{"formula": "Hg₅ZnSe₃Te₃", "sg": "No. 156", "xc": "PET-MAD-S 1.6 (machine-learned potential)", "average volume per atom [Å³/atom]": 31}